First-principles data

* NaLuRuH₆ in F4̄3m, #216, hafnium substitutional on lutetium, 1 in every 4 substituted: DFT (LDA) (remark: doubtful) net spin magnetization integrated over the cell 0.203 Bohr magnetons, highest spin moment of any atom 0.025 Bohr magnetons
* Al₃NP₂ in P6₃mc, #186, neutral aluminum-site vacancy (next to 4 P), 48-atom host supercell: PBE0 (remark: doubtful) net spin magnetization integrated over the cell 0.500 Bohr magnetons, highest spin moment of any atom 0.053 Bohr magnetons
* TiCu2 in Fd-3m, Ta substituting for Ti, 1 in 8: DFT-r2SCAN (remark: doubtful) net spin magnetization integrated over the cell 14.97 Bohr magnetons
* PdBi2MnO6 in R3, Cr substituting for Mn, 1 in 4: r2SCAN+rVV10 (remark: not the ground state; doubtful: the moment doesn't fit the electron count, so bands are partly filled on this k-mesh) net spin magnetization integrated over the cell 12.33 Bohr magnetons, highest spin moment of any atom 2.943 Bohr magnetons
* chalcopyrite-type ZnSnSb₂, niobium substitutional on tin, 1 in every 8 substituted: AK13 (remark: doubtful: the moment doesn't fit the electron count, so bands are partly filled on this k-mesh) net spin magnetization integrated over the cell 1.25 Bohr magnetons, highest spin moment of any atom 1.389 Bohr magnetons
* KGdPdO₃ in C2/m, #12, neutral gadolinium-site vacancy, 36-atom host supercell: DFT-r2SCAN (remark: doubtful) net spin magnetization integrated over the cell 35.29 Bohr magnetons, highest spin moment of any atom 6.747 Bohr magnetons
* Ca₂VMnO₇ in Cm, #8, neutral oxygen-site vacancy (site 2 of 5), 33-atom host supercell: r2SCAN+rVV10 net spin magnetization integrated over the cell 8 Bohr magnetons, highest spin moment of any atom 2.354 Bohr magnetons
* Sr₂OsO₆ in P3̄, #147, neutral oxygen-site vacancy, 27-atom host supercell: PBEsol+SOC (remark: doubtful: the moment doesn't fit the electron count, so bands are partly filled on this k-mesh) net spin magnetization integrated over the cell 0.913 Bohr magnetons, highest spin moment of any atom 0.297 Bohr magnetons, maximum absolute m_orb over all atomic sites 0.043 Bohr magnetons
* Na₄RuH₆ in R3̄c, #167, rhenium substitutional on ruthenium, 1 in every 4 substituted: DFT-r2SCAN net spin magnetization integrated over the cell 1 Bohr magnetons
* tetragonal LaVO₄, gold substitutional on vanadium, 1 in every 6 substituted: vdW-DF-C09 net spin magnetization integrated over the cell 2 Bohr magnetons, highest spin moment of any atom 0.445 Bohr magnetons
* MgAc₂O₄ in I4/mmm, #139, phosphorus substitutional on oxygen (next to 2 Mg), 1 in every 20 substituted: TASK net spin magnetization integrated over the cell 1.005 Bohr magnetons, highest spin moment of any atom 0.340 Bohr magnetons
* In₈Te₂Se₃S₃, nitrogen substitutional on selenium (site 3 of 3) in a sheet, 1 in every 6 substituted: DFT (LDA) net spin magnetization integrated over the cell 1 Bohr magnetons, highest spin moment of any atom 0.490 Bohr magnetons
* HfTi2SiO8 in Imm2, neutral Ti vacancy (site 2 of 2), 48-atom cell: r2SCAN+D3(BJ) net spin magnetization integrated over the cell 4 Bohr magnetons
* Rb₂NaCrCl₆ in Fm3̄m, #225, vanadium substitutional on chromium, 1 in every 4 substituted: DFT-PBEsol net spin magnetization integrated over the cell 11 Bohr magnetons, highest spin moment of any atom 2.807 Bohr magnetons
* Tl₂Pb₂Se₃ in P1̄, #2, indium substitutional on lead, 1 in every 8 substituted: HSE12 (remark: doubtful) net spin magnetization integrated over the cell 1 Bohr magnetons
* In₂TiO₅ in Cmcm, #63, nitrogen substitutional on oxygen (2-fold site), 1 in every 30 substituted: DFT-r2SCAN net spin magnetization integrated over the cell 1 Bohr magnetons, highest spin moment of any atom 0.655 Bohr magnetons